Simulation summary

1. SSn5Te4 (Imm2): DFT (PBEsol) longest S–X distance (X = first-shell neighbor) 2.892 angstrom